| compound | symmetry | case | method | largest host-atom relaxation distance [Å] |
|---|---|---|---|---|
| Mn2CrGeS6 | R3 | neutral Cu interstitial, 30-atom cell | DFT (r2SCAN) | 0.168 |
| TlCdAsBr6 | P312 | neutral O interstitial, 27-atom cell | DFT-PBEsol | 1.454 |